Sr2Ir2AlSi in P4mm by MACE-MPA-0 (machine-learned potential) (remark: without LO-TO splitting) -> maximum zone-center phonon frequency (no LO-TO splitting) 290 1/cm
Lu2IClBr4 in No. 1 by r²SCAN+D3(BJ) (remark: without LO-TO splitting) -> maximum zone-center phonon frequency (no LO-TO splitting) 241 1/cm
V2AlC (vanadium aluminum carbide) in No. 166 by DFT-PBEsol (remark: without LO-TO splitting) -> maximum zone-center phonon frequency (no LO-TO splitting) 737 1/cm
MgVO3 in Cmcm, -3% uniaxial strain along [001], other dimensions held by PET-OMat-S+D3(BJ) (machine-learned potential) (remark: without LO-TO splitting) -> maximum zone-center phonon frequency (no LO-TO splitting) 986 1/cm
Ge2P2Te5 in No. 164, keeping the Ge2As2Te5 lattice by DFT (LDA) (remark: without LO-TO splitting) -> maximum zone-center phonon frequency (no LO-TO splitting) 263 1/cm
Ca2IrZn6 in P-3m1 by DFT-PBEsol (remark: without LO-TO splitting) -> maximum zone-center phonon frequency (no LO-TO splitting) 228 1/cm
Pb5SnS6 in No. 164 by DFT (r2SCAN) (remark: without LO-TO splitting) -> maximum zone-center phonon frequency (no LO-TO splitting) 237 1/cm
Fe2Co3Pt in No. 99 by EAM (force field) (remark: doubtful: it relaxed to a cell whose proportions differ from the given one's by over 8%; without LO-TO splitting) -> maximum zone-center phonon frequency (no LO-TO splitting) 294 1/cm
SrAgLiGe2 in No. 119 by PET-OMat-S (machine-learned potential) (remark: without LO-TO splitting) -> maximum zone-center phonon frequency (no LO-TO splitting) 317 1/cm
RbTlGe2Cl6 in No. 146 by PET-OMAD-S (machine-learned potential) (remark: without LO-TO splitting) -> maximum zone-center phonon frequency (no LO-TO splitting) 282 1/cm
BaMgNa2V2O8 in No. 147 by r²SCAN+D3(BJ)-ATM (remark: without LO-TO splitting) -> maximum zone-center phonon frequency (no LO-TO splitting) 917 1/cm
MgTiIrRh in F-43m by SevenNet-l3i5 (machine-learned potential) (remark: without LO-TO splitting) -> maximum zone-center phonon frequency (no LO-TO splitting) 288 1/cm
MnNiSe2 in No. 115 by rVV10 (remark: without LO-TO splitting) -> maximum zone-center phonon frequency (no LO-TO splitting) 307 1/cm
Tl2H2I3Br in No. 42, (001) in-plane biaxial strain of +1% by hybrid DFT (HSE06) (remark: without LO-TO splitting) -> maximum zone-center phonon frequency (no LO-TO splitting) 1553 1/cm
In2Ga2S3Se in No. 8, (100) in-plane biaxial strain of +3% by r²SCAN+D3(BJ) (remark: without LO-TO splitting) -> maximum zone-center phonon frequency (no LO-TO splitting) 322 1/cm
In2Al2P3As in No. 156 by DFT-PBEsol (remark: without LO-TO splitting) -> maximum zone-center phonon frequency (no LO-TO splitting) 430 1/cm